| compound | symmetry | case | functional | remark | result |
|---|---|---|---|---|---|
| HfO2 | - | recoil event initiated on the oxygen sublattice, monoclinic baddeleyite structure, axes a < b < c, β = 99°, bonded to 3 Hf, 192-atom cell at 0 K, kicked along [0.28 -0.91 -1], 45° from pointing at a bonded neighbour, on a line that passes 0.3 Å from the O atom 2.5 Å ahead | r2SCAN molecular dynamics | - | highest kinetic energy reached by any atom except the primary knock-on atom after a recoil of 11.9 eV 2.2 eV; highest kinetic energy reached by any atom except the primary knock-on atom after a recoil of 17.2 eV 3.8 eV; highest kinetic energy reached by any atom except the primary knock-on atom after a recoil of 20.6 eV 5.2 eV; highest kinetic energy reached by any atom except the primary knock-on atom after a recoil of 24.8 eV 8.0 eV; highest kinetic energy reached by any atom except the primary knock-on atom after a recoil of 29.7 eV 11.3 eV; highest kinetic energy reached by any atom except the primary knock-on atom after a recoil of 35.7 eV 15.7 eV |
| InGaZnO4 in non-crystalline form | - | reaction In-O + HBr → In-Br + H-O of one molecule with one In-O bond, at one 2.07 Å bond picked for a low product, with the attacked In bonded to 6 O, and the leaving O to 1 Ga and 2 In at angles of 98° and 159° to the bond | PBE0-D3(BJ) on r2SCAN+rVV10 geometries | a learned potential made the glass | computed supercell bandgap at the Γ point prior to insertion of the molecule 3.42 eV |
| Pt | Fm-3m, No. 225 | Ir_Pt at the 60° 1/2⟨110⟩ dislocation, Burgers vector 1/2⟨110⟩, line along ⟨110⟩, glide plane (111), one defect per 8.3 Å of line | PBEsol | - | nearest-neighbor distance of Ir at the dislocation core 2.61 Å; q_Löwdin(Ir) at the dislocation core 0.15 e; distance from the dislocation core center to the most stable site 2.0 Å; ΔV/V (Voronoi) of its most favorable site in the clean core -1.8 % |
| (0001) face of β-Si3N4 bearing 6.0 NH2 and 6.0 NH per 100 Å² | - | reaction N-Zr(NEtMe)3* + NH3 + NH3 → N-Zr(NH2)(NEtMe)2* + HNEtMe + NH3 (co-reactant's ligand exchange; following N-H* + Zr(NEtMe)4 → N-Zr(NEtMe)3* + HNEtMe; the grafted Zr is bonded to one NH and one NH2 of the surface), 1.50 nm² cell | transition-state theory on HSE06-D3(BJ)//r2SCAN+rVV10 | r2SCAN+rVV10 missed its lab check on barriers; a higher saddle may lie on the way | log10 k for the surface reaction of the adsorbed reactant (k in s⁻¹, 100 °C) -4.1; log10 k for the surface reaction of the adsorbed reactant (k in s⁻¹, 200 °C) -0.8; log10 k for the surface reaction of the adsorbed reactant (k in s⁻¹, 300 °C) 1.4; log10 k for the surface reaction of the adsorbed reactant (k in s⁻¹, 400 °C) 2.9 |
| W(110)-(2×1)-O (θ = 1/2, 3-fold hollow sites) | - | C atom (in C6H14N; bonded to H, N and 2 C; C-N 1.50 Å, C-C 1.53 to 1.54 Å) of the adsorbed product of the step SiH3(NiPr2) → SiH3* + NiPr2*, coverage 0.88 per nm² | RPBE ΔSCF on r2SCAN+rVV10 geometries | its lab check passed, but had no case like this; the product may have lower forms | C 1s BE (vs. EF, one-point calibration to experiment) 285.16 eV |
| α-Al2O3 | R-3c, No. 167 | Y_Al-N_O associate, charge +1, atom: Al with 5 O at 1.79 to 2.05 Å and 1 N at 1.89 Å, 1.9 Å from the defect | r2SCAN | - | net Bader charge on Al in the ground state 2.49 e; change in Al Bader charge relative to the perfect crystal -0.02 e |
| Rh(111) with no preadsorbed species | - | band of the Mo-O stretch of O bonded to Mo and Rh (one mode per cell) at the reacting site after the step MoO2Cl* → MoO2* + Cl* (earlier: MoO2Cl2 dissociates at its bond to Cl), 1.0 nm² cell | PBEsol | the product may have lower forms | mean bond length ⟨r⟩ of the stretching bonds 1.790 Å |
| clean C54-TiSi2(001) | - | N atom (bonded to 2 Si and 2 Ti of the surface) of reacted Co(CO)3(NO) (split into C3CoO3 (on Si and Ti), N (on Si and Ti) and O (on Si and Ti)), coverage 0.64 per nm² | PBEsol ΔSCF on r2SCAN+rVV10 geometries | its lab check passed, but had no case like this; the thin slab distorts; the surface is metastable, as it has a lower form; other products may be lower | N 1s BE (vs. EF, one-point calibration to experiment) 397.05 eV |
| oxygen interstitial near the heterointerface of an amorphous ZrO2 film on amorphous Al2O3 | - | 4.9 Å into the amorphous Al2O3 from interface 1, bonded to 2 Al + 1 O at charge +2, bonded to 4 Al at charge -2 | HISS | one site in one model; includes a wider rearrangement of the stack; not converged with the cell's size; the same calculation in HSE06 missed its lab check | effective correlation energy U for defect charge q = 0 1.20 eV; effective correlation energy U for defect charge q = -1 -0.76 eV |
| cyclo[C(CH2CH3)(SiI2)CHCHCHCH]* → (EtCp)* + SiI2* on the Ni/Si-terminated NiSi(010) surface (axes b < a < c) | - | - | harmonic transition-state theory on rev-vdW-DF2 | this method missed its lab check on barriers; a lower path, on which other bonds change too, may exist; only an estimate, as no saddle converged | log10 k_fwd (s⁻¹) at 200 °C 1.0; log10 k_fwd (s⁻¹) at 300 °C 3.3; log10 k_fwd (s⁻¹) at 400 °C 4.9; common logarithm of the rate constant of the back reaction in s⁻¹ per site, at 300 °C and unit coverages -0.9 |
| GaAs | - | Rh_i, in its lowest form at each charge | HSE06 | - | relaxation volume at charge -1, Fermi level at the top of the valence band 10.7 Å³; relaxation volume of the defect with charge -1, electron chemical potential at the CBM -8.1 Å³; formation energy shift per percent of tensile biaxial (001) strain, q = -1, at EF = EV -55 meV/%; strain sensitivity of the defect formation energy under [110] uniaxial tensile stress, signed minimum over orientations (q = -1, Fermi level at VBM) -30 meV/%; upper limit over orientations of the formation energy vs. tensile strain slope, uniaxial stress along [110], charge -1, Fermi energy at the valence band edge -24 meV/% |
| the reaction Al(CH3CH(CH2)CH3)2(CH2CHCH2)* → Al(CH3CH(CH2)CH3)2* + CH2CHCH2* on Al-terminated NiAl(100) | - | - | harmonic transition-state theory on RPBE//rev-vdW-DF2 | - | log10 k_fwd (s⁻¹) at 200 °C 13.0; log10 k_fwd (s⁻¹) at 300 °C 13.1; log10 k_fwd (s⁻¹) at 400 °C 13.1; common logarithm of the rate constant of the back reaction in s⁻¹ per site, at 300 °C and unit coverages 5.7; base-10 logarithm of the reactive sticking coefficient at 300 °C 0.0 |
| amorphous In-Ga-Zn oxide (In:Ga:Zn = 2:3:1) | - | O atom (bonded to 3 In and 1 Zn; 3.16 Å from the defect) at interstitial H (charge -1; as H on metal; nearest metals Ga at 1.6 Å, In at 2.0 Å, Zn at 3.0 Å, Ga at 3.1 Å and In at 3.5 Å) | LAK on r2SCAN geometries | such values missed their lab check; a learned potential made the glass; usually not the lowest form at this charge; includes a lasting rearrangement of the glass | electric quadrupole coupling constant C_Q of the O-17 nucleus -1.39 MHz |
| gas-phase protolysis Co(acac)2 + H2O2 → Co(acac)(OOH) + Hacac | - | Hacac: acetylacetone (enol), acac: acetylacetonate | collision-limit rate theory on r2SCAN-D4//ωB97X-D3(BJ) | the same calculation in ωB97M-V missed its lab check on rates; no saddle was found, and the real rate may be far lower | decadic logarithm of an upper limit on the reaction rate constant in cm³ per molecule per second at 100 °C in the high-pressure limit -19.7; decadic logarithm of an upper limit on the reaction rate constant in cm³ per molecule per second at 200 °C in the high-pressure limit -17.1; decadic logarithm of an upper limit on the reaction rate constant in cm³ per molecule per second at 300 °C in the high-pressure limit -15.3; decadic logarithm of an upper limit on the reaction rate constant in cm³ per molecule per second at 400 °C in the high-pressure limit -14.1 |
| adjacent oxygen substituents on two selenium sites of the same plane in free-standing monolayer 2H-MoSe2 | - | - | r2SCAN+rVV10 | - | thermodynamically stable charge state with the Fermi level at mid-gap 0.00 e |
| aqueous hydrolysis of the Si-O bond of Si(OH)2-O in the ring Si(OH)2O(SiH2O) (a cluster model of strained SiO2), assisted by NH3 | - | 3 further explicit waters, etchant at 1 mol/L, associative path | LC-ωPBE-D3(BJ)/SMD//B3LYP-D4 | this method missed its lab check; the change with temperature is unreliable | log10 of the pseudo-first-order Eyring rate constant per bond in s⁻¹ at 80 °C and 1 mol/L etchant 7.4 |
| α-cristobalite SiO2(101) with single silanols (one OH per surface Si) at 4.9 per nm² | - | reaction O-WCl4* + NH3 → O-WCl3(NH2)* + HCl (co-reactant's ligand exchange; following O-H* + WCl5 → O-WCl4* + HCl; the grafted W is bonded to one O and one OH of the surface), 1.63 nm² cell | HSE06-D3(BJ)//r2SCAN+rVV10 | r2SCAN+rVV10 missed its lab check on barriers; a lower path may exist; the saddle may be that of another motion | activation energy from the adsorbed state 1.55 eV; ETS relative to separated reactants -0.19 eV; energy barrier of the reverse surface reaction, from adsorbed products 0.31 eV; energetic span δE, max(Ej − Ei) with state j after state i, desorption included 1.77 eV |
| a-In-Ga-O (cation ratio In:Ga = 2:1) | - | O atom (neighbours Ga at 1.85 Å (which has 4 O), In at 2.14 Å (5 O), In at 2.32 Å (6 O), In at 2.33 Å (6 O)), defect-free, quenched sample 6, 1 eV broadening, energy scale calibrated to ZnO's measured peak | r2SCAN with a full core hole | not checked against measurements; a learned potential made the glass | σ_peak (O K-edge absorption, 1st of 2 peaks) 1.11 Mb; σ_abs at O K-edge peak 2 of 2 0.80 Mb |
| ZrSiO4 | I41/amd, No. 141 | H_i-Vac_O associate, charge 0, spin 1/2, about Cs symmetry, nucleus: O with 1 Si at 1.62 Å and 2 Zr at 2.12 to 2.25 Å, 4.42 Å from the atom with the most spin, mean of 2 alike | PBEsol on HSE06 geometries | this charge is never the stable one | isotropic part of the ¹⁷O hyperfine tensor -18.3 MHz; anisotropic part b of the ¹⁷O hyperfine interaction (A∥ = a_iso + 2b) -1.72 MHz; atomic spin population (Voronoi partitioning) 0.013 electrons |
| O-site N with added H close to the a-Al2O3/a-InGa3Zn2O8 interface | - | 0.2 Å into the amorphous InGa3Zn2O8 from interface 1 | HSE06 | one site in one model; a nearby site is lower; a lower state of another sort isn't counted; includes a wider rearrangement of the stack; an unsure charge correction; the passivant doesn't stay bonded at the defect; its depth differs with its charge; not checked against measurements | E_bind (> 0 if bound) relative to interstitial H 5.5 Å into amorphous InGa3Zn2O8, EF at VBM (a-InGa3Zn2O8) 0.57 eV |
| the gas-phase protolysis ScCp2Cl + N2H4 → Sc(NH2NH)Cp2 + HCl | - | - | collision-limit rate theory on PW6B95-D3(BJ)//ωB97X-D3(BJ) | the same calculation in ωB97M-V missed its lab check on rates; no saddle was found, and the real rate may be far lower | decadic logarithm of an upper limit on the reaction rate constant in cm³ per molecule per second at 100 °C in the high-pressure limit -23.0; decadic logarithm of an upper limit on the reaction rate constant in cm³ per molecule per second at 200 °C in the high-pressure limit -20.4; decadic logarithm of an upper limit on the reaction rate constant in cm³ per molecule per second at 300 °C in the high-pressure limit -18.6; decadic logarithm of an upper limit on the reaction rate constant in cm³ per molecule per second at 400 °C in the high-pressure limit -17.4 |
| Ir | Fm-3m, No. 225 | molybdenum as a solute on the (111) face, unreconstructed, with the B step (close-packed, with a triangular microfacet), on the vicinal (332) surface with terraces 12.5 Å wide, one Mo per 8.1 Å of step, with Mo in place of a top-layer Ir atom in the terrace's middle | PBEsol | - | local magnetic moment on Mo 0.0 μB |
| reaction of Sn(CH3O)3(CH3) with CH3OH to form Sn(CH3O)4 and CH4 in the gas phase | - | - | transition-state theory with Eckart tunneling on PBE0-D3(BJ)//ωB97X-D3(BJ) | the same calculation in ωB97M-V missed its lab check on rates | log₁₀[k∞(100 °C)/(cm³ molec⁻¹ s⁻¹)] -30.3; log₁₀[k∞(200 °C)/(cm³ molec⁻¹ s⁻¹)] -27.1; log₁₀[k∞(300 °C)/(cm³ molec⁻¹ s⁻¹)] -24.9; log₁₀[k∞(400 °C)/(cm³ molec⁻¹ s⁻¹)] -23.3 |
| a Si vacancy near the interface of Si2N2O on Si(001) | - | 3.5 Å into the Si from interface 1, at a site bonded to 4 Si | r2SCAN | one site in one model; shallow levels aren't counted; a nearby site is lower; a lower state of another sort isn't counted; a broken-symmetry spin state | most stable defect charge state with the Fermi energy at the top of the silicon valence band 0.00 e; thermodynamically stable charge state for EF at the Si CBM -1 e |
| gaseous ZnEt(iPr) | - | name: ethyl(isopropyl)zinc | G0W0@ωB97X-D3(BJ)//ωB97X-D3(BJ) | not checked against measurements | ionisation energy of occupied level 14, counted from the highest, degenerate levels grouped 19.8 eV; ionisation energy of occupied level 15, counted from the highest, degenerate levels grouped 22.0 eV; ionisation energy of occupied level 16, counted from the highest, degenerate levels grouped 23.6 eV; ionisation energy of occupied level 17, counted from the highest, degenerate levels grouped 24.3 eV |
| HBr/Si(111)-(2×2) adatom/rest-atom reconstruction (bare) | - | coverage 0.65 per nm², reacted: split into Br (on Si) and H (on Si), 1 Br-H bond opened | HSE06-D3//r2SCAN+rVV10 | the same calculation in r2SCAN+rVV10 missed its lab check; other products may be lower | reactive adsorption energy E_ads vs. gas-phase adsorbate (more negative = stronger binding) -2.81 eV |
| a-Ga-Zn-O (cation ratio Ga:Zn = 5:1) | - | hydroxyl's H at interstitial H (charge -1; with two electrons trapped on metals) | LAK on r2SCAN geometries | such values missed their lab check, which had only other elements; a learned potential made the glass; some sites may ionize in a larger cell; some sites aren't minima in HSE06; most sites include a lasting rearrangement of the glass | mean magnitude of the ²H quadrupolar coupling constant C_Q over the 7 sites whose O is bonded to 1 Ga and 1 Zn 0.275 MHz |
| free-standing (100) AlN slab (bct, P42/mnm) comprising 6 cation layers | - | indexed on a 5.3 × 5.3 × 3.1 Å cell, 2×1 cell, with 2 H2O taken up on each face per 33 Å² cell | r2SCAN+rVV10 | not checked against measurements | bulk-referenced out-of-plane strain between cation planes 1 and 2 (labeled from the surface, two-face average) 1.2 %; bulk-referenced out-of-plane strain between cation planes 2 and 3 (labeled from the surface, two-face average) 0.1 %; bulk-referenced out-of-plane strain between cation planes 3 and 4 (labeled from the surface, two-face average) 0.1 % |
| am-Ga2O3 | - | O atom (bonded to 3 Ga; 3.50 Å from the defect) at an O vacancy (charge +2; the missing O was bonded to 3 Ga; nearest metals Ga at 1.8 Å, Ga at 2.5 Å, Ga at 2.5 Å, Ga at 2.5 Å and Ga at 3.1 Å) | LAK on r2SCAN geometries | such values missed their lab check; a learned potential made the glass; includes a lasting rearrangement of the glass | electric quadrupole coupling constant C_Q of the O-17 nucleus 3.72 MHz |
| amorphous In-Ga-Zn oxide (In:Ga:Zn = 10:1:1) | - | In atom (bonded to 5 O; to 6 O without the defect; 3.95 Å from the defect) at interstitial H (charge +1; as a hydroxyl; nearest metals Ga at 2.4 Å, In at 2.6 Å, In at 2.8 Å, In at 2.9 Å and Zn at 3.2 Å) | LAK on r2SCAN geometries | such values missed their lab check, which had only other elements; a learned potential made the glass; includes a lasting rearrangement of the glass | quadrupole coupling constant C_Q of ¹¹⁵In 155 MHz |
| Si4O5N2 layer on the (001) surface of silicon | - | O atom (bonded to 2 Si at 1.61 to 1.64 Å with an angle of 147°; 2.4 Å from the defect's centre; 0.6 Å into the amorphous Si4O5N2 from the interface) at a regular Si-Si bond with added F (charge 0; spin moment 1 μB; 0.9 Å into the Si from the interface) in a stack | r2SCAN ΔSCF on HSE06 geometries | atoms' shifts narrowly missed their lab check; one small model of the interface; the mean of any spin-split line; a bond of the stack has broken | O 1s binding energy shift with respect to the same atom without the defect -0.04 eV |
| NbC | Fm-3m, No. 225 | Zr_Nb, rich limits set by the pure elements or spontaneous vacancies, ignoring other compounds | optB86b-vdW on r2SCAN geometries | not checked against measurements | heat of solution of bulk zirconium at the Nb-rich limit -1.91 eV; heat of solution of bulk zirconium at the C-rich limit -2.03 eV |